Computed values

LDA (VWN) run on Nb1 Os3 Rh6 Ta2 in C2/m finished: density of states within about 0.4 eV of the Fermi level = 0.709 states/eV per atom
r2SCAN run on ScNbO4 in C2/m (remark: without LO-TO splitting) finished: highest zone-center phonon = 865 cm-1
PET-MAD-S 1.6 (machine-learned potential) run on Br1 Cl1 I2 K1 Rb1 in P1 finished: formation energy = -1.52 eV/atom
EV93 run on Co1 Nb1 Si1 in F-43m finished: hole mass (harmonic mean over directions) = 0.566 m_e
HSE06 run on Al1 W3 in P4/mmm finished: formation energy = 0.17 eV/atom
LDA run on Al2 In2 N3 P1 in Cm, under uniaxial strain of +0.5% in the [001] direction finished: theoretical band gap = 0.00 eV
SOGGA run on Au1 S2 Sc1 in P3m1 (remark: doubtful) finished: electron effective mass = 0.26 m_e
PBEsol run on N3 W1 Zr2 in Immm finished: formation energy = -1.30 eV/atom
r2SCAN+SOC run on Al1 Co3 W2 in Cmmm, (001) plane strained biaxially by -3.6% finished: density of states within about 0.2 eV of the Fermi level = 0.895 states/eV per atom, energy relative to the unstrained cell = 47.01 meV/atom, mean in-plane stress, positive in tension = -15.22 GPa
AM05 run on SnSi in Amm2 (remark: doubtful: the gap is so narrow that the bands may be crossed or inverted) finished: theoretical band gap = 0.10 eV
HSE06 run on Li6SbAs in P-3m1, 2 + 2 superlattice finished: theoretical band gap = 0.85 eV
GAM run on CsNaAuBi in Ama2 (remark: doubtful: the gap is so narrow that the bands may be inverted) finished: hole mass (harmonic mean over directions) = 0.588 m_e